compound & case & theory & remark & result \\
\hline
amorphous In-Ga-O with In:Ga = 1:1 & In atom (bonded to 6 O at 2.05 to 2.43 Å), defect-free, melt-quenched sample 5 & r2SCAN with semicore states & such values missed their lab check, which had only other elements; a learned potential made the glass & C_Q(¹¹⁵In) -297 MHz \\
amorphous In-Zn-O with In:Zn = 1:5 & In atom (bonded to 6 O; 2.86 Å from the defect) at interstitial H (charge -1; as a hydroxyl; nearest metals Zn at 2.4 Å, Zn at 2.4 Å, Zn at 2.6 Å, Zn at 2.8 Å and In at 2.9 Å) & LAK on r2SCAN geometries & such values missed their lab check, which had only other elements; a learned potential made the glass; it may ionize in a larger cell; metals trap two of the electrons, and in HSE06 such forms are almost never as stable as charge +1 & C_Q(¹¹⁵In) -63 MHz \\
amorphous In-Zn-O with In:Zn = 5:1 & In atom (bonded to 5 O at 2.14 to 2.29 Å), defect-free, melt-quenched sample 4 & LAK on r2SCAN geometries & such values missed their lab check, which had only other elements; a learned potential made the glass & C_Q(¹¹⁵In) 135 MHz \\
amorphous In-Ga-Zn oxide (In:Ga:Zn = 2:3:1) & In atom (bonded to 5 O at 2.08 to 2.17 Å), defect-free, quenched sample 7 & LAK on r2SCAN geometries & such values missed their lab check, which had only other elements; a learned potential made the glass; the sign means little, as η is near 1 & C_Q(¹¹⁵In) 158 MHz \\
amorphous 5:1:6 indium-gallium-zinc oxide & In atom (bonded to 6 O at 2.12 to 2.30 Å), defect-free, melt-quenched sample 5 & r2SCAN with semicore states & such values missed their lab check, which had only other elements; a learned potential made the glass & C_Q(¹¹⁵In) 135 MHz \\
amorphous 4:1:1 indium-gallium-zinc oxide & In atom (bonded to 6 O at 2.11 to 2.54 Å), defect-free, melt-quenched sample 7 & LAK on r2SCAN geometries & such values missed their lab check, which had only other elements; a learned potential made the glass & C_Q(¹¹⁵In) 175 MHz \\
amorphous In-Ga oxide (In:Ga = 2:1) & In atom (bonded to 6 O; 3.01 Å from the defect) at interstitial H (charge +1; as a hydroxyl; nearest metals Ga at 2.3 Å, In at 2.4 Å, Ga at 2.6 Å, In at 3.0 Å and In at 3.4 Å) & HSE06 on r2SCAN geometries & such values missed their lab check, which had only other elements; a learned potential made the glass & C_Q(¹¹⁵In) -215 MHz \\
In$_{2}$O$_{3}$ in the amorphous phase & In atom (bonded to 4 O at 2.04 to 2.12 Å) (the higher in coupling of 2 such), defect-free, melt-quenched sample 7 & LAK on r2SCAN geometries & such values missed their lab check, which had only other elements; a learned potential made the glass & C_Q(¹¹⁵In) 254 MHz \\
amorphous In-Zn-O with In:Zn = 1:2 & In atom (with a share of the trapped electrons; neighbours O at 2.09, 2.09, 2.10 and 2.20 Å; nearest metal In at 2.79 Å; 5.31 Å from the defect) at interstitial H (charge -1; as a hydroxyl; nearest metals Zn at 2.3 Å, Zn at 2.4 Å, In at 2.8 Å, Zn at 3.0 Å and In at 3.0 Å) & HSE06 on r2SCAN geometries & such values missed their lab check, which had only other elements; a learned potential made the glass; it may ionize in a larger cell; metals trap two of the electrons, and in HSE06 such forms are almost never as stable as charge +1 & C_Q(¹¹⁵In) 324 MHz; asymmetry η$_{Q}$ of the quadrupole coupling tensor 0.33 \\
amorphous In-Ga-Zn oxide (In:Ga:Zn = 2:1:2) & In atom (bonded to 4 O at 1.99 to 2.10 Å), defect-free, quenched sample 7 & LAK on r2SCAN geometries & such values missed their lab check, which had only other elements; a learned potential made the glass & C_Q(¹¹⁵In) -294 MHz \\
amorphous 3:2:1 indium-gallium-zinc oxide & In atom (bonded to 5 O at 2.08 to 2.25 Å), defect-free, melt-quenched sample 7 & LAK on r2SCAN geometries & such values missed their lab check, which had only other elements; a learned potential made the glass & C_Q(¹¹⁵In) 210 MHz \\
amorphous In-Ga-Zn oxide (In:Ga:Zn = 10:1:1) & In atom (bonded to 6 O at 2.12 to 2.23 Å), defect-free, quenched sample 5 & LAK on r2SCAN geometries & such values missed their lab check, which had only other elements; a learned potential made the glass & C_Q(¹¹⁵In) 109 MHz \\
amorphous 3:1:1 indium-gallium-zinc oxide & In atom (bonded to 6 O; 3.54 Å from the defect) at an O vacancy holding one H (charge -1; as H on metal; the missing O was bonded to 3 In and 1 Zn; nearest metals In at 2.0 Å, Zn at 2.2 Å, In at 2.3 Å, In at 2.3 Å and Ga at 3.0 Å) & LAK on r2SCAN geometries & such values missed their lab check, which had only other elements; a learned potential made the glass; it may ionize in a larger cell; metals trap two of the electrons, and in HSE06 such forms are almost never as stable as charge +1; includes a lasting rearrangement of the glass & C_Q(¹¹⁵In) -112 MHz \\
amorphous In-Ga-O with In:Ga = 1:2 & In atom (bonded to 5 O at 2.11 to 2.24 Å), defect-free, melt-quenched sample 7 & r2SCAN with semicore states & such values missed their lab check, which had only other elements; a learned potential made the glass & C_Q(¹¹⁵In) -231 MHz \\
amorphous In-Zn oxide (In:Zn = 2:1) & In atom (bonded to 5 O at 2.07 to 2.39 Å), defect-free, quenched sample 5 & r2SCAN with semicore states & such values missed their lab check, which had only other elements; a learned potential made the glass & C_Q(¹¹⁵In) 165 MHz \\
amorphous In-Zn-O with In:Zn = 1:1 & In atom (bonded to 5 O; 2.51 Å from the defect) at an O vacancy with one H 4.2 Å away (charge +1; as H on metal; the missing O was bonded to 3 In and 1 Zn; the metals nearest to the vacant site are In at 2.0 Å, In at 2.3 Å, In at 2.5 Å, Zn at 2.6 Å and Zn at 2.6 Å) & r2SCAN & such values missed their lab check, which had only other elements; a learned potential made the glass & C_Q(¹¹⁵In) 198 MHz; asymmetry η$_{Q}$ of the quadrupole coupling tensor 0.74 \\
InGaZnO$_{4}$ in the amorphous phase & In atom (bonded to 5 O; 3.66 Å from the defect) at interstitial H (charge -1; as H on metal; nearest metals Zn at 1.6 Å, In at 1.9 Å, Zn at 2.5 Å, Ga at 3.5 Å and Ga at 3.5 Å) & HSE06 on r2SCAN geometries & such values missed their lab check, which had only other elements; a learned potential made the glass; usually not the lowest form at this charge; the sign means little, as η is near 1 & C_Q(¹¹⁵In) 196 MHz \\
amorphous In-Ga-Zn oxide (In:Ga:Zn = 1:4:1) & In atom (neighbours O at 2.03, 2.12, 2.12, 2.25 and 2.31 Å; nearest metal Ga at 2.99 Å; 2.46 Å from the defect) at an O vacancy (charge +2; the missing O was bonded to 3 In and 1 Ga; nearest metals In at 2.4 Å, In at 2.5 Å, In at 2.5 Å, Ga at 2.5 Å and Ga at 3.2 Å) & r2SCAN & such values missed their lab check, which had only other elements; a learned potential made the glass; includes a lasting rearrangement of the glass & C_Q(¹¹⁵In) 273 MHz; asymmetry η$_{Q}$ of the quadrupole coupling tensor 0.37 \\
amorphous 5:1:3 indium-gallium-zinc oxide & In atom (bonded to 5 O at 2.00 to 2.20 Å), defect-free, melt-quenched sample 6 & LAK on r2SCAN geometries & such values missed their lab check, which had only other elements; a learned potential made the glass & C_Q(¹¹⁵In) -190 MHz \\
amorphous In-Ga-O with In:Ga = 1:5 & In atom (bonded to 6 O; 3.77 Å from the defect) at an O vacancy holding one H (charge +1; as H on metal; the missing O was bonded to 1 In and 2 Ga; nearest metals Ga at 1.9 Å, Ga at 2.1 Å, In at 2.2 Å, Ga at 3.6 Å and Ga at 3.6 Å) & LAK on r2SCAN geometries & such values missed their lab check, which had only other elements; a learned potential made the glass & C_Q(¹¹⁵In) 334 MHz \\
amorphous In-Zn-O with In:Zn = 1:3 & In atom (bonded to 6 O at 2.12 to 2.37 Å), defect-free, melt-quenched sample 5 & r2SCAN with semicore states & such values missed their lab check, which had only other elements; a learned potential made the glass & C_Q(¹¹⁵In) 144 MHz \\
amorphous 1:3:6 indium-gallium-zinc oxide & In atom (bonded to 5 O at 2.06 to 2.18 Å), defect-free, melt-quenched sample 8 & LAK on r2SCAN geometries & such values missed their lab check, which had only other elements; a learned potential made the glass & C_Q(¹¹⁵In) 298 MHz \\
amorphous In-Ga-Zn oxide (In:Ga:Zn = 2:1:3) & In atom (bonded to 5 O; to 6 O without the defect; 2.50 Å from the defect) at an O vacancy holding one H (charge +1; as H on metal; the missing O was bonded to 2 In and 2 Zn; nearest metals Zn at 1.8 Å, In at 2.0 Å, In at 2.5 Å, Zn at 2.7 Å and In at 3.5 Å) & HSE06 on r2SCAN geometries & such values missed their lab check, which had only other elements; a learned potential made the glass & C_Q(¹¹⁵In) -216 MHz \\
amorphous 3:1:2 indium-gallium-zinc oxide & In atom (bonded to 6 O; to 5 O without the defect; 2.93 Å from the defect) at an O vacancy (charge +2; the missing O was bonded to 2 In, 1 Ga and 1 Zn; nearest metals In at 1.9 Å, Ga at 2.0 Å, In at 2.6 Å, In at 2.9 Å and Zn at 3.2 Å) & HSE06 on r2SCAN geometries & such values missed their lab check, which had only other elements; a learned potential made the glass; includes a lasting rearrangement of the glass & C_Q(¹¹⁵In) 216 MHz \\